{"compound": "scandium and tungsten co-doped tetragonal-phase HfO2 (P42/nmc), at 6.25% and 3.12% of cation sites, respectively", "system": "stress-free, one quasi-random Hf29Sc2WO64 cell", "method": "r2SCAN+rVV10", "mean bond length around W [Å]": 1.843}